Computed values

We ran r2SCAN+rVV10 on C12H10Cu3N36O2 (No. 2) and found that its opposite-spin valence band edge below the VBM is 0.31 eV and its fully spin-polarised energy range at the bottom of the conduction band is 0.47 eV. We ran r²SCAN on ZnS2O7 (P-1) and found that its mh at 20° to [100] is 3.0 m₀, its hole effective mass mh* at 12° to the [11−1] axis is 6.0 m₀ and its hole effective mass mh* at 19° to the [111] axis is 16 m₀.